Computed values

| Compound | System | Functional | Remark | Result |
|---|---|---|---|---|
| a free-standing (100) film of 6 cation layers cut from polar orthorhombic (Pca21) ZrO2 | polar axis c, 1×2 cell, bare, doped with 1 Be for Zr and 1 O vacancy per 51 Å² cell, dopants in the outermost cation layer | PBEsol on r²SCAN+rVV10 geometries | not checked against measurements | Be solution energy with wurtzite BeO as the Be source and monoclinic ZrO$_{2}$ as the sink 0.250 eV per Be; doping-induced change in the vacuum level difference (dopant-side surface minus opposite surface) 0.06 eV |
| a free-standing (001) film of 6 cation layers cut from polar orthorhombic (Pca21) Hf0.5Zr0.5O2 | polar axis c, Hf and Zr in alternate planes, 1×2 cell, with 2 × (OH⁻ added on the positive face and H⁺ added on the negative face), doped with 1 Be for Hf and 1 O vacancy per 53 Å² cell, dopants in the outermost cation layer at the polarization's negative face | r²SCAN+rVV10 | not checked against measurements; includes a lasting rearrangement of the host | Be solution energy with wurtzite BeO as the Be source and monoclinic HfO$_{2}$ as the sink 0.169 eV per Be |
| slab model of the orthorhombic Pca21 HfO$_{2}$ (100) surface (free-standing, 6 cation layers) | polar axis c, 1×2 cell, bare, doped with 1 Be for Hf and 1 O vacancy per 51 Å² cell, dopants in the second cation layer | PBEsol on r²SCAN+rVV10 geometries | not checked against measurements | Be solution energy with wurtzite BeO as the Be source and monoclinic HfO$_{2}$ as the sink 1.230 eV per Be; doping-induced change in the vacuum level difference (dopant-side surface minus opposite surface) 0.14 eV |
| a free-standing (110) film of 6 cation layers cut from rutile (P42/mnm) TiO2 | 2×1 cell, bare, doped with 1 Be for Ti and 1 O vacancy per 38 Å² cell, dopants in the middle layers | PBEsol on r²SCAN+rVV10 geometries | not checked against measurements | solution energy (taking up wurtzite BeO and giving off rutile TiO2) 1.840 eV per Be; vacuum-level step change abs(ΔE$_{vac}$(doped) − ΔE$_{vac}$(undoped)) 0.07 eV |